Simulation summary

compound	symmetry	case	functional	remark	energy relative to the C2/m phase [meV atom⁻¹]
CoGe (cobalt monogermanide)	P6_3/mmc, #194	starting from the P63/mmc structure	DFT-LDA	doubtful: it includes the strain energy of another functional's geometry	59.98
GaSb2Se	R3m, #160	-	SevenNet-l3i5 (machine-learned potential)	-	74.52
AsS2	P6_3/mmc, #194	-	LDA (VWN)	doubtful: it includes the strain energy of another functional's geometry	310.0
ScO2 (scandium dioxide)	Fm-3m, #225	-	RPA@r2SCAN	-	397.8
BiI (bismuth monoiodide)	Pm-3m, #221	-	LDA (VWN)	doubtful: it includes the strain energy of another functional's geometry	441.9
low-temperature monoclinic barium bismuthate	P2_1/c, #14	-	rSCAN	doubtful: it includes the strain energy of another functional's geometry	0.10
AsSb	P63mc	-	vdW-DF3-opt1	doubtful: it includes the strain energy of another functional's geometry	187.5
NaSbS2 (sodium antimony disulfide)	P4/mmm, #123	-	r2SCAN+D3(BJ)	doubtful: it includes the strain energy of another functional's geometry	104.0